DFT results

Calculations on vacancy-assisted Zn migration in Al3Ru2 (I4/mmm) (on Al's site, paired with a vacancy of Al, rich limits set by the pure elements or spontaneous vacancies, ignoring other compounds) with optB86b-vdW on r²SCAN geometries (remark: the same calculation in r2SCAN missed its lab check; an upper bound; diffusion in real samples may be far faster) yield an activation energy of diffusion with equilibrium vacancies (Ru-rich) of 2.66 eV and an activation energy of diffusion with equilibrium vacancies (Al-rich) of 3.78 eV.